DFT results

crystal & space group & system & theory & result \\
\hline
HfTiNbAu & P4mm & - & DFT (r2SCAN) & N(E) within ~0.2 eV of E$_{F}$ 0.962 states/eV per atom; avg. Fermi velocity v$_{F}$ 3.819 10⁵ m/s; Drude ħω_p (rms average over x, y and z) 5.134 eV; bare in-plane plasma frequency ω$_{p}$,ab 5.524 eV; c-axis Drude plasma frequency 4.250 eV; ⟨ρλ⟩ (orientational average) 8.541 10⁻¹⁶ Ω m² \\
Pt1 Rh2 Ru1 & I-4m2, no. 119 & - & rev-vdW-DF2 & N(E) within ~0.2 eV of E$_{F}$ 1.231 states/eV per atom; avg. Fermi velocity v$_{F}$ 4.364 10⁵ m/s \\
V2Al3 & C2/m & -1% uniaxial strain along [001] & DFT (r2SCAN) & N(E) within ~0.2 eV of E$_{F}$ 0.342 states/eV per atom; strain energy E$_{s}$ 0.797 meV atom⁻¹; uniaxial stress (+ tensile, − compressive) -1.711 GPa \\
Cu1 Hf1 Zn1 Zr1 & P4mm, no. 99 & constrained to the HfZrPdZn lattice & r²SCAN+SOC & N(E) within ~0.2 eV of E$_{F}$ 1.073 states/eV per atom; avg. Fermi velocity v$_{F}$ 2.098 10⁵ m/s \\
Ir1 Ni3 & Pm-3m, no. 221 & - & hybrid DFT (HSE06) & N(E) within ~0.2 eV of E$_{F}$ 0.805 states/eV per atom \\
C1 Hf2 N2 W2 & Imm2, no. 44 & - & hybrid DFT (HSE06) & N(E) within ~0.2 eV of E$_{F}$ 0.354 states/eV per atom \\
Mg1 Sc2 & Cmcm, no. 63 & - & DFT (r2SCAN) & N(E) within ~0.2 eV of E$_{F}$ 1.317 states/eV per atom \\
Ag1 Bi1 Sn1 & F-43m, no. 216 & - & DFT (LDA) & N(E) within ~0.2 eV of E$_{F}$ 0.348 states/eV per atom; avg. Fermi velocity v$_{F}$ 6.316 10⁵ m/s \\
Ga2 Ir3 Zn1 & P4/mmm, no. 123 & - & DFT (LDA) & N(E) within ~0.2 eV of E$_{F}$ 0.183 states/eV per atom \\
Ag1 Cd5 & P4/mmm, no. 123 & - & optB88-vdW & N(E) within ~0.2 eV of E$_{F}$ 0.384 states/eV per atom \\
Cu1 Mg1 Ti1 Zn1 & F-43m, no. 216 & - & DFT (r2SCAN) & N(E) within ~0.2 eV of E$_{F}$ 0.500 states/eV per atom; avg. Fermi velocity v$_{F}$ 4.402 10⁵ m/s \\
Pt1 Te1 & R-3m, no. 166 & -2.4% [1-100] uniaxial strain & r²SCAN+D3(BJ) & N(E) within ~0.2 eV of E$_{F}$ 0.444 states/eV per atom; avg. Fermi velocity v$_{F}$ 8.227 10⁵ m/s; strain energy E$_{s}$ 3.617 meV atom⁻¹; uniaxial stress (+ tensile, − compressive) -2.115 GPa \\
C3 Si5 & R3m, no. 160 & -1% [0001] uniaxial strain & DFT (r2SCAN) & N(E) within ~0.2 eV of E$_{F}$ 0.146 states/eV per atom; strain energy E$_{s}$ 1.758 meV atom⁻¹; uniaxial stress (+ tensile, − compressive) -3.973 GPa \\
Au1 Pt1 Y2 & Amm2, no. 38 & - & r²SCAN+SOC & N(E) within ~0.2 eV of E$_{F}$ 0.577 states/eV per atom; avg. Fermi velocity v$_{F}$ 4.329 10⁵ m/s \\
Ge2 Hg1 Ni1 Y1 & I-4m2, no. 119 & under biaxial strain of +0.75% in the (001) plane & r²SCAN+rVV10 & N(E) within ~0.2 eV of E$_{F}$ 0.245 states/eV per atom; strain energy E$_{s}$ 0.974 meV atom⁻¹; half-trace of the in-plane stress tensor (compression negative) 1.002 GPa \\
Ga1 Rh2 Ti1 & P4/mmm, no. 123 & - & AM05 & N(E) within ~0.2 eV of E$_{F}$ 0.715 states/eV per atom; avg. Fermi velocity v$_{F}$ 3.839 10⁵ m/s \\